CoIr5Al6 [Cmmm] by r2SCAN + spin-orbit coupling → MAE per unit volume 0.46 MJ/m³, E_MAE 0.45 meV per magnetic atom
YHfCo₂ [P4/mmm] by r2SCAN + spin-orbit coupling → MAE per unit volume -0.38 MJ/m³, E_MAE -0.082 meV per magnetic atom
ZnScCrO₄ [Imma] by r2SCAN + spin-orbit coupling → MAE per unit volume 0.016 MJ/m³, E_MAE 0.0076 meV per magnetic atom
YFeBN [P4/nmm] by r2SCAN + spin-orbit coupling → MAE per unit volume -0.084 MJ/m³, E_MAE -0.024 meV per magnetic atom
SrYMg2Ni8 [R3m] by r2SCAN + spin-orbit coupling → MAE per unit volume -0.034 MJ/m³, E_MAE -0.0045 meV per magnetic atom
Mn3Co4Ge6 [Cmm2] by r2SCAN + spin-orbit coupling → MAE per unit volume 0.37 MJ/m³, E_MAE 0.10 meV per magnetic atom, magnetocrystalline anisotropy field μ₀H_A 1.3 T, dimensionless magnetic hardness (κ) 0.97, theoretical (BH)_max 98 kJ/m³
TiZn₅ [Immm] by r2SCAN + spin-orbit coupling → MAE per unit volume 0.0012 MJ/m³, E_MAE 0.0007 meV per magnetic atom
CsK₂V₃F₁₂ [P-1] by r2SCAN + spin-orbit coupling → MAE per unit volume 0.12 MJ/m³, E_MAE 0.080 meV per magnetic atom, magnetocrystalline anisotropy field μ₀H_A 1.4 T, dimensionless magnetic hardness (κ) 1.75, theoretical (BH)_max 10 kJ/m³
YCo9Si2 [I41/amd] by r2SCAN + spin-orbit coupling → MAE per unit volume 0.28 MJ/m³, E_MAE 0.029 meV per magnetic atom, magnetocrystalline anisotropy field μ₀H_A 0.70 T, dimensionless magnetic hardness (κ) 0.59, theoretical (BH)_max 206 kJ/m³
Mn2Rh6B [Fm-3m] by r2SCAN + spin-orbit coupling → MAE per unit volume -1.24 MJ/m³, E_MAE -0.47 meV per magnetic atom
K7SrGd2B15O30 [R32] by r2SCAN + spin-orbit coupling → MAE per unit volume -0.020 MJ/m³, E_MAE -0.048 meV per magnetic atom
FeOF [I4₁/a] by r2SCAN + spin-orbit coupling → MAE per unit volume 0.65 MJ/m³, E_MAE 0.13 meV per magnetic atom